ZnTe, iron-on-zinc substitution, uncharged, 4 unpaired e⁻
functional: r²SCAN
Fe off-site displacement Δr: 0.00 Å